First-principles data

Compound	Case	Method	Remark	Lower limit of log10 of the uptake rate on Ru(0001) over that on Si3N4 (150 °C)	Lower limit of log10 of the uptake rate on Ru(0001) over that on Si3N4 (250 °C)	Lower limit of log10 of the uptake rate on Ru(0001) over that on Si3N4 (350 °C)	Upper limit of log10 of the uptake rate on Ru(0001) over that on Si3N4 (150 °C)	Upper limit of log10 of the uptake rate on Ru(0001) over that on Si3N4 (250 °C)	Upper limit of log10 of the uptake rate on Ru(0001) over that on Si3N4 (350 °C)
bare Ru(0001) versus amorphous Si3N4 with 4.3 NH2 and 4.3 NH per nm²	initial uptake of tricarbonyl(trimethylenemethane)ruthenium after the inhibitor bis(dimethylamino)dimethylsilane (100 Pa; a full layer wherever it stays), precursor at 10 Pa	transition-state theory on optB88-vdW//r2SCAN+rVV10 (no better than guessing on published processes)	r2SCAN+rVV10 missed its lab check on sticking probabilities; first steps on ideal surfaces, not a film's selectivity; one patch of a glass that a learned potential made; the limits are for a further step that takes 1 s or no time; the slab has a lower form; this approach missed its lab check on selectivity; uptake on Ru(0001) may be too high	-5.0	-4.2	-3.6	-0.1	1.2	0.8